Calculated properties

Crystal, Symmetry, System, Theory, Remark, Formation enthalpy [eV]
hexagonal ScSe, "P63/mmc, hexagonal", "neutral missing Se atom (site 2 of 2), 32-atom cell, Sc-rich growth conditions", HSE06 hybrid DFT, doubtful: it includes the strain energy of another functional's geometry, 0.9
tetragonal ZnAuYLa, "P4mm, tetragonal", "neutral missing Y atom, 32-site supercell, all Δμ = 0 relative to the elemental phases", HSE06 hybrid DFT, doubtful: it includes the strain energy of another functional's geometry, 1.6
monoclinic Nb3Ta3AsP5, "Cm, monoclinic", "neutral missing P atom (next to 2 Nb and 4 Ta), 36-site supercell, all Δμ = 0 relative to the elemental phases", MACE-MPA-0 (machine-learned potential), -, 3.4
tetragonal AlZn2Ag9, "P4/mmm, tetragonal", "neutral missing Ag atom (site 1 of 4), 24-site supercell, all Δμ = 0 relative to the elemental phases", HSE06 hybrid DFT, doubtful: it includes the strain energy of another functional's geometry, 0.6